Simulation summary

Crystal  Space group  System  Method  Remark  Quadrupole coupling eQVzz/h of ¹⁴N [MHz]
wurtzite AlN  P63mc  Sr on Al's site, charge +1, spin 1, about Cs symmetry, nucleus: N with 4 Al at 1.85 to 1.90 Å, 2.78 Å from the atom with the most spin, mean of 2 alike  r2SCAN on HSE06 geometries  the sign means little, as η is near 1  0.10